At the r2SCAN level, Mn at the Σ5 (001) twist grain boundary in bcc Mo (one solute atom per 0.99 nm²) (remark: not checked against measurements) shows an energy change on moving the solute from a substitutional site in bulk Mo to the free-surface site where cleavage leaves it of -0.88 eV.